Calculated properties

With DFT (PBE), we obtain for tetragonal TiTaAl₆ (P4/mmm) a formation energy of -0.36 eV per atom. Calculations on TiMo3S4Te4 (P3m1) with rVV10 yield a volume of 22.4 Å³ per atom. With DFT (PBEsol), we obtain for cubic manganese disulfide (Pa3̄) a density of states within about 0.4 eV of the Fermi level of 0.657 states/eV per atom, a spin polarisation near the Fermi level of -95.02 % and a largest spin moment on one atom of 1.032 μB. As measured, MnS2 (pyrite, Pa-3) has an ordered moment of 5 μB (for Mn). With DFT (LDA), we obtain for monoclinic VMo₃Te₂S₆ (Pm) (under uniaxial strain of -0.8% in the [100] direction) a calculated band gap of 0.00 eV. Calculations on rhombohedral ordered Ta₀.₄Nb₀.₆C (R3̄m) (ε_biax = -0.5% in the (0001) plane) with DFT (PBE) yield a density of states within about 0.2 eV of the Fermi level of 0.366 states/eV per atom, an energy relative to the unstrained cell of 1.151 meV/atom and a mean in-plane stress, positive in tension of -2.989 GPa. Calculations on tetragonal KScNb₂O₆ (P4/mmm) with DFT (PBE) yield a volume of 12.8 Å³ per atom. Calculations on trigonal AlBN₂ (P3m1) (under uniaxial strain of -2% in the [112̄0] direction) with PBEsol+D3(BJ) yield a hole mass (harmonic mean over directions) of 0.866 m_e, an energy relative to the unstrained cell of 4.016 meV/atom and a uniaxial stress, positive in tension of -7.997 GPa. Calculations on L12 NbRu3 (Pm-3m) with optB88-vdW yield a lowest optical phonon at the zone centre (negative if imaginary) of 129.7 cm⁻¹. Calculations on monoclinic ordered GaP₀.₇₅As₀.₂₅ (Cm) (under uniaxial strain of -1.5% in the [010] direction) with PET-OMAD-S (machine-learned potential) yield a volume of 20.6 Å³ per atom. With PBE+D3(BJ), we obtain for Bi3SbTe6 (R3m) (-2.4% biaxial strain in the (0001) plane) (remark: doubtful: the gap is so narrow that the bands may be inverted) a hole mass (harmonic mean over directions) of 0.056 m_e. Calculations on CoPt2NiSi4 (Pm) (+0.5% biaxial strain in the (001) plane) with DFT (PBEsol) yield a calculated band gap of 0.00 eV. Calculations on tetragonal SnWO₅ (I4mm) with DFT (r2SCAN) yield a mean electron effective mass of 1.34 electron masses. Calculations on orthorhombic VMo₂NbO₈ (Pmmm) (under 6 GPa pressure) with DFT (r2SCAN) (remark: doubtful) yield a longest distance from V to its first shell of neighbours of 1.961 Å and a change in volume of -2.127 %. Calculations on monoclinic MgCd₂Zn₃O₆ (Cm) (ε_biax = +1.2% in the (100) plane) with DFT (LDA) yield a hole mass (harmonic mean over directions) of 0.346 m_e. Calculations on CaMn2PAs (P3m1) (at 2 GPa) with r2SCAN+rVV10 yield a net magnetic moment of 0.00 μB per atom. Calculations on HfNb3O8 (Pmmm) (+0.8% biaxial strain in the (001) plane) with DFT (r2SCAN) yield a volume of 12.1 Å³ per atom.